Calculated properties

When the reaction Mo(CH3NCH2)(N(CH3)2)3* → Mo(N(CH3)2)3* + CH3NCH2* on Mo/N-terminated β-Mo2N(001) is calculated with RPBE//rev-vdW-DF2 (remark: this method puts whole depositions too far uphill), the reaction energy (each species adsorbed separately) is -1.94 eV.